EAM (force field) run on WMo (Cmme), ε_biax = -2% in the (010) plane finished: lowest zone-centre optic mode frequency (negative when imaginary) = 103.3 cm-1